{"formula": "Co2NiCu", "sg": "P4mm", "xc": "RPA@PBEsol", "remark": "doubtful: it includes the strain energy of another functional's geometry", "energy of formation [eV per atom]": 0.04}
{"formula": "rhombohedral ordered Ga0.875Al0.125As0.25Sb0.75", "sg": "R3m", "xc": "r2SCAN meta-GGA", "energy of formation [eV per atom]": -0.27}